Calculated properties

Q: What does SevenNet-l3i5 (machine-learned potential) give for a neutral missing Si atom (VSi) in Nb2Si2Ta (space group P4/mbm) (30-atom supercell, elemental reference states)?
A: The E_form is 2.35 eV.

Task: estimate the EAM (force field) result for AgCu9 (space group P4/m).
Answer: modulus of rigidity (Hill average) 44.91 GPa, Hill Young's modulus EH 121.9 GPa, elastic stiffness constant C11 188.5 GPa, elastic stiffness constant C12 107.7 GPa, elastic stiffness constant C13 130.3 GPa and elastic stiffness constant C33 167.9 GPa

Q: What does r2SCAN meta-GGA give for Cl5Cs2Ni (space group I4mm)?
A: The orientationally averaged effective hole mass (harmonic average) is 1.877 m₀, the modulus of rigidity (Hill average) is 6.04 GPa, the Hill Young's modulus EH is 15.48 GPa, the elastic stiffness constant C11 is 17.95 GPa, the elastic stiffness constant C12 is 6.88 GPa and the elastic stiffness constant C13 is 9.57 GPa.

Task: estimate the r2SCAN+D3(BJ) result for Nb substituting for Si in CdI2-type SiS2 (space group P-3m1) (1 in 9).
Answer: ΔE_sub -0.31 eV